Calculated properties

Crystal, Symmetry, System, experimental value, Functional, Remark, Formation energy [eV]
HfZrO4 (HZO), "Pc, no. 7", "neutral Hf_i, 24 atoms per supercell, pure elements as reference", -, GGA-PBEsol, doubtful: it includes the strain energy of another functional's geometry, 3.99
BaZrO3, P4/mmm, "neutral O vacancy (site 1 of 2), under +1.5% of biaxial strain in the (001) plane, 30-atom cell, from the pure elements", -, WC, doubtful: it includes the strain energy of another functional's geometry, 6.82
silicon-XII, -, "neutral v_Si (site 1 of 2), 32 atoms per supercell, pure elements as reference", -, optB88-vdW, doubtful: it includes the strain energy of another functional's geometry, 2.64
Bi2Sb2SeTe5, Cm, "neutral Bi vacancy (site 1 of 2), 30-atom cell, from the pure elements", -, PET-OMat-S+D3(BJ) (machine-learned potential), -, 2.00
fcc copper, -, "neutral v_Cu, 27 atoms per supercell, pure elements as reference", "Cu (Fm-3m): vacancy formation energy 1.3 eV (monovacancy formation enthalpy, quenching)", EAM (force field), -, 1.30
rock-salt AlAs, Fm-3m, "neutral Al vacancy, 54-atom cell, Al-rich", -, PET-OMAD-S (machine-learned potential), -, 1.53
BiPdHf, "I4mm, no. 107", "neutral Bi_Pd, 27 atoms per supercell, pure elements as reference", -, GGA-PBEsol, doubtful: it includes the strain energy of another functional's geometry, 2.04
GeSnSSe, "R3m, no. 160", "neutral v_Ge, 28 atoms per supercell, pure elements as reference", -, r2SCAN meta-GGA, doubtful: it relaxed to a cell whose proportions differ from the given one's by over 8%, 0.30